Simulation summary

[r2SCAN] Cu2ZnAlS4 (I-42m, no. 121): ω_p = 1.92 eV, √⟨v_F²⟩ = 2.29 ×10⁵ m/s, bulk resistivity × electron mean free path = 31.7 ×10⁻¹⁶ Ω m², lowest plasma frequency ω_p = 1.10 eV, ω_p,max = 2.22 eV, electrical resistivity times electron mean free path (ρ·λ) for transport along the best axis = 24.1 ×10⁻¹⁶ Ω m²
[r2SCAN] Ag2Au2Zn (Cmc21, no. 36): ω_p = 6.48 eV, √⟨v_F²⟩ = 10.6 ×10⁵ m/s, bulk resistivity × electron mean free path = 13.2 ×10⁻¹⁶ Ω m², lowest plasma frequency ω_p = 5.94 eV, ω_p,max = 7.21 eV, electrical resistivity times electron mean free path (ρ·λ) for transport along the best axis = 10.9 ×10⁻¹⁶ Ω m²